{"formula": "monoclinic Rb3Tl3Cl2Br4", "sg": "Cm, No. 8", "xc": "r²SCAN", "energy of mixing from Tl3ClBr2 and Rb3ClBr2 in the P-3m1 structure [meV/atom]": -1.192}
{"formula": "monoclinic RbTl2ClBr2", "sg": "Cm, No. 8", "xc": "r2SCAN+SOC", "remark": "doubtful: it includes the strain energy of another functional's geometry", "energy of mixing from Tl3ClBr2 and Rb3ClBr2 in the P-3m1 structure [meV/atom]": 1.124}